{"formula": "wurtzite Al0.67Sc0.33N with O on 12.5% of the anion sites and compensating vacancies on 4.17% of the cation sites", "case": "stress-free, one quasi-random Al30Sc16N42O6 cell", "xc": "r2SCAN", "remark": "not checked against measurements", "lattice constant a [Å]": 3.273, "lattice constant c [Å]": 4.979}
{"formula": "zinc blende GaN with Ca on 8.33% of the cation sites and Ta on 4.17% of the cation sites", "case": "stress-free, one quasi-random Ga42Ca4Ta2N48 cell", "xc": "r2SCAN", "remark": "not checked against measurements", "lattice constant a [Å]": 4.576}